At the r2SCAN level, YZr₂Nb₄Ge₂Si₂ in Immm shows an atomic volume of 19.0 Å3/atom.

At the r2SCAN level, Sr₇Nb₆O₂₁ in R3̄ shows a bulk elastic modulus of 144 GPa.